WS2, doped with 10^18 cm⁻³ P, grown at 600 °C with anion share 0.1 was studied in VASP (PBEsol with hybrid band edges) (remark: an upper limit), where its common logarithm of the compensating charge per cubic centimetre equals 12.
Within our DFT code (r²SCAN), MoTe2, doped with 10^20.46 cm⁻³ Nb, grown at 800 °C with anion share 0.6 (remark: an upper limit) is found to have a common logarithm of the compensating charge per cubic centimetre of 12.
Within VASP (PBEsol), WSe2, doped with 10^20 cm⁻³ Ta, grown at 1050 °C with anion share 0.3 (remark: an upper limit) is found to have a common logarithm of the compensating charge per cubic centimetre of 12.
Within our DFT code (r²SCAN), GaSe, doped with 10^16.3 cm⁻³ Cd, grown at 575 °C with anion share 0.7 (remark: an upper limit) is found to have a common logarithm of the compensating charge per cubic centimetre of 12.
Ge_(1−x)Si_x (x = 25%) doped with 10^20.37 cm⁻³ In and grown at 425 °C was studied in our DFT code (r²SCAN) (remark: an upper limit), where its common logarithm of the compensating charge per cubic centimetre equals 12.
GaAs doped to 10^17.44 cm⁻³ with zinc, grown at 600 °C in 10^−4 bar of hydrogen with the anion chemical potential a fraction 0.4 of the way from the anion-poor to the anion-rich limit, and subsequently annealed at 600 °C was studied in VASP (PBEsol) (remark: an upper limit), where its common logarithm of the compensating charge per cubic centimetre equals 12.
Within HSE (33% exact exchange) defect energies in mass action, AlSb doped to 10^17.52 cm⁻³ with magnesium, grown at 680 °C in 10^−1 bar of hydrogen with the anion chemical potential a fraction 0.3 of the way from the anion-poor to the anion-rich limit, and subsequently annealed at 450 °C (remark: an upper limit) is found to have a common logarithm of the compensating charge per cubic centimetre of 12.
Within our DFT code (r²SCAN), InP, doped with 10^16.72 cm⁻³ Zn, grown at 800 °C with anion share 0.55 (remark: an upper limit) is found to have a common logarithm of the compensating charge per cubic centimetre of 12.
Within HSE06 defect energies in mass action, Al-doped 4H-SiC (10^17 cm⁻³) grown at 1400 °C with an anion share of 0.7 (remark: an upper limit) is found to have a common logarithm of the compensating charge per cubic centimetre of 12.
Within VASP (PBEsol with hybrid band edges), sodium-doped SnS with a dopant concentration of 10^18.8 cm⁻³, grown at 400 °C and anion share 0.9 (remark: an upper limit) is found to have a common logarithm of the compensating charge per cubic centimetre of 12.
Within HSE06 defect energies in mass-action equilibrium, Cu2O, doped with 10^18 cm⁻³ Li, grown at 1010 °C with anion share 1 and 10^−1 bar of hydrogen, annealed at 400 °C (remark: hydrogen from H2 or its compound with the anion, whichever gives it the lower chemical potential) is found to have a common logarithm of the compensating charge per cubic centimetre of 15.05.
MoS2, doped with 10^17 cm⁻³ Nb, grown at 700 °C with anion share 0 was studied in VASP (PBEsol with hybrid band edges) (remark: an upper limit), where its common logarithm of the compensating charge per cubic centimetre equals 12.
600 °C-grown InAs + 47% GaAs alloy (anion share 0.55, Zn dopant at 10^18.1 atoms/cm³) was studied in our DFT code (r²SCAN) (remark: an upper limit), where its common logarithm of the compensating charge per cubic centimetre equals 12.
Within our DFT code (r²SCAN), Si, doped with 10^19.8 cm⁻³ Ga, grown at 1125 °C (remark: an upper limit) is found to have a common logarithm of the compensating charge per cubic centimetre of 12.
BP, doped with 10^17.3 cm⁻³ Be, grown at 725 °C with anion share 0.6 was studied in VASP (PBEsol with hybrid band edges) (remark: an upper limit), where its common logarithm of the compensating charge per cubic centimetre equals 12.
Within our DFT code (r²SCAN), (Al, Si)-codoped GeO₂ (10^15.3 and 10^17.8 cm⁻³, respectively) grown at 950 °C with anion share 1 under a hydrogen partial pressure of 10^0 bar and post-annealed at 950 °C (remark: hydrogen from H2 or its compound with the anion, whichever gives it the lower chemical potential; an upper limit) is found to have a common logarithm of the compensating charge per cubic centimetre of 12.